Simulation summary

When a surface Cu atom (bonded to 9 Cu, and to N of the adsorbate; 0.1 Å above the adsorbate-free surface's top heavy atom) beside intact adsorbed NH3 on bare Cu(111) (coverage 1.14 per nm²) is calculated with RPBE ΔSCF on r²SCAN+rVV10 geometries, the binding energy Eb of the copper 2p3/2 level with respect to the Fermi energy after calibration to one experimental line is 932.53 eV and the EB(Cu 2p3/2) − EB(substrate Cu 2p3/2) is -0.28 eV.